DFT results

Compound, System, Theory, Remark, q_IAO(Ga) in the ground state [e]
GaN(0001)–Al2O3 interface structure, Ga atom (bonded to 1 O at 1.90 Å and 3 N at 1.94 to 1.95 Å; 0.9 Å into the GaN from the interface at the Ga face (0001) of GaN) in a stack, hybrid DFT (HSE06), one small model of the interface; the glass has partly ordered, 0.94
amorphous HfO2 on an amorphous InGa3Zn2O8 substrate, Ga atom (bonded to 4 O at 1.84 to 1.87 Å; 3.9 Å into the amorphous InGa3Zn2O8 from the interface) in a stack, hybrid DFT (HSE06), one small model of the interface, 1.08
Al2O3 on As-terminated In0.5Ga0.5As(001), Ga atom (bonded to 1 O at 1.93 Å and 3 As at 2.43 to 2.61 Å; bonded to the added O; 2.1 Å into the In0.5Ga0.5As from the interface) at O on As's site with added H (charge +2; 3.0 Å into the In0.5Ga0.5As from the interface) in a stack, hybrid DFT (HSE06), one small model of the interface; the alloy is an ordered stand-in, 0.44